DSH run on Cs4KLiFe2F12 (#166), Mn_Fe center, sublattice concentration 1/4 (remark: doubtful) finished: calculated largest spacing between adjacent energy levels near the Fermi level = 8.914 eV
DFT-r2SCAN run on intermetallic CuSn4 (101) (#125), 6.4 Å thick layer finished: mean nearest-neighbour (NN) spacing = 2.639 Å, extent of the slab's atomic coordinates along the surface normal = 5.815 Å, closest atom–atom distance = 2.592 Å
SevenNet-l3i5 (machine-learned potential) run on CsTaAs2O8 (#12) finished: formation enthalpy = -1.84 eV/atom
PET-MAD-S 1.6 (machine-learned potential) run on Ta3NbRu12 (Im-3m) finished: polycrystalline shear wave velocity = 2.538 km s⁻¹, Debye temperature from elastic constants = 347.6 K
DFT-PBEsol run on scheelite-type BaMoO4, Sb_Mo center, sublattice concentration 1/8 finished: substitution energy E_sub = 6.00 eV
DFT-HSE06 run on intermetallic Pt2AuZn3 (110) (#123), 4.0 Å thick layer finished: calculated band gap = 0.00 eV
DFT-HSE06 run on Cd3ZnS3Te (#1), neutral V_Zn center (next to 4 S), cell size N_atoms = 32 finished: calculated largest spacing between adjacent energy levels near the Fermi level = 1.735 eV, calculated energy gap between occupied and unoccupied states = 0.000 eV
r2SCAN+SOC run on intermetallic PdTl2 (#140) finished: DOS near E_F (about ±0.4 eV) = 0.406 states/eV per atom
DFT-r2SCAN run on intermetallic TiHf8 (#191) finished: formation enthalpy = 0.07 eV/atom
SevenNet-l3i5+D3(BJ) (machine-learned potential) run on HfZr3S8 (R-3m) finished: elastic tensor component C44 = 9.55 GPa, highest Γ-point phonon frequency of the simulation cell = 341.9 1/cm, ΔE_mix vs. R-3m HfS2 and R-3m ZrS2 = 0.836 meV per atom, ν_H = 0.278
TM run on intermetallic RhPtCu4 (#123) (remark: doubtful: it includes the strain energy of another functional's geometry) finished: formation enthalpy = -0.01 eV/atom
DFT-PBEsol run on intermetallic BaAuZn2Ga (#107), neutral Ga_i center, cell size N_atoms = 25 finished: DOS near E_F (about ±0.4 eV) = 0.434 states/eV per atom
DFT-PBEsol run on Hf3ZrIr2Ga6 (R3m) finished: DOS near E_F (about ±0.4 eV) = 0.620 states/eV per atom, ΔE_mix vs. R-3m Hf2IrGa3 and R-3m Zr2IrGa3 = 0.289 meV per atom
DFT-r2SCAN run on CaInVF6 (P312), neutral H interstitial, 27-atom cell finished: net spin magnetisation per cell = 7 Bohr magnetons, largest local spin magnetic moment μ_spin = 2.194 Bohr magnetons
r2SCAN+SOC run on AgSn2TeSe3 (#166), neutral Te_Sn center (next to 6 Se), 28-atom supercell, referenced to the pure elements (remark: doubtful: it includes the strain energy of another functional's geometry) finished: defect formation enthalpy ΔH_f = 1.52 eV
MACE-MPA-0 (machine-learned potential) run on Ir4Sb3AsTe4 (#1) finished: Hill-averaged shear modulus G_H = 74.03 GPa, Young's modulus E in the Hill approximation = 185.7 GPa, highest Γ-point phonon frequency of the simulation cell = 202.2 1/cm, ΔE_mix vs. Pca21 IrAsTe and Pca21 IrSbTe = 15.29 meV per atom, ν_H = 0.254, speed of sound (longitudinal, polycrystalline) = 4.569 km s⁻¹